{"compound": "pristine Al(100) after an uptake of 6.3 Cl atoms nm⁻²", "system": "recoil ejection of AlCl from the surface, kick along the outward normal to the group fragment of 1 Al and 1 Cl as a whole with ligands that it shared with its neighbours, which has 7 Al-Al and 1 Cl-Al bonds to the surface and whose Al lies 5.03 Å below the highest atom, 1.27 nm² cell at 0 K, one trajectory after a recoil of 4.885 eV", "method": "r²SCAN molecular dynamics", "kinetic energy of the fragment of 1 Al and 1 Cl along the normal (at 141.13 fs) [eV]": 0.73, "kinetic energy of the fragment of 1 Al and 1 Cl along the normal (at 176.19 fs) [eV]": 0.60, "kinetic energy of the fragment of 1 Al and 1 Cl along the normal (at 213.66 fs) [eV]": 0.49, "kinetic energy of the fragment of 1 Al and 1 Cl along the normal (at 261.85 fs) [eV]": 0.31, "kinetic energy of the fragment of 1 Al and 1 Cl along the normal (at 312.49 fs) [eV]": 0.30}